crystal & case & theory & remark & result \\
\hline
amorphous HfO2 & one Ne atom & r2SCAN+rVV10 & not checked against measurements; a learned potential made the glass; in some cells the gas only turns or shifts at the saddle, or a lower path may be missing & median percolation barrier for permeation through 5 glass cells, each measured from the free gas 2.88 eV; gas permeation activation barrier with zero-point vibrational energy (free gas to the highest point on the easiest path through the amorphous matrix, median for 5 cells) 2.93 eV \\
a-HfSiO$_{4}$ & one Ar atom, diffusion bottleneck of a single cell, in an Hf2Si6O8 ring, centered 1.48 Å from the closest atom of the guest-free glass, closest contact d(Ar–O) = 2.48 Å & r2SCAN on r2SCAN+rVV10 geometries & not checked against measurements; a learned potential made the glass; bonds of the glass change & permeation barrier (highest point on the lowest-barrier path through the glass, relative to the free gas) 1.64 eV; overall diffusion barrier along the optimal minimum-energy path (MEP) through the glass, referenced to the lowest-energy site 1.74 eV \\